DFT results

LaTe₃ (lanthanum tritelluride), substitutional antimony on the tellurium site (4-fold site) in a sheet, sublattice concentration 1/24
functional: DFT-LDA
density of states within about 0.4 eV of the Fermi energy: 0.657 states/eV per atom

VSeS (P6̄m2, #187), neutral vacant sulfur site (site 1 of 2), simulation box of 36 atoms
functional: r2SCAN+rVV10
density of states within about 0.4 eV of the Fermi energy: 0.275 states/eV per atom
spin polarization near EF: -6.78 %
M_tot per cell: 13.31 μ_B
largest on-site spin moment: 1.447 μ_B